Calculated properties

formula	case	functional	result
encounter complex of Ga(CH3)3 and CH3C(O)OH in the gas-phase protolysis yielding Ga(CH3C(O)O)(CH3)2 and CH4	singlet	ωB97X-D3(BJ)	H–C distance (bond formed in the reaction) 2.05 Å; MBO(H–C) for the bond formed during the reaction 0.10
reactant complex (RC) of the protolysis Ga(C2H5)2F(g) + HF(g) → Ga(C2H5)F2(g) + C2H6(g)	singlet	ωB97X-D3(BJ)	H–C distance (bond formed in the reaction) 3.36 Å; MBO(H–C) for the bond formed during the reaction 0.00
the transition state of the gas-phase protolysis Co(CH2CHCH2)(CO)3 + HN(CH3)2 → Co(N(CH3)2)(CO)3 + CH3CHCH2	singlet path	ωB97X-D3(BJ)	interatomic distance R(H-C) of the incipient bond 1.33 Å; Mayer bond order of the forming H-C bond 0.66
transition state of the gas-phase protolysis WH2Cp2 + CH3C(O)OH → WH2(CH3C(O)O)Cp + CpH	singlet path	ωB97X-D3(BJ)	interatomic distance R(H-C) of the incipient bond 1.13 Å; Mayer bond order of the forming H-C bond 0.83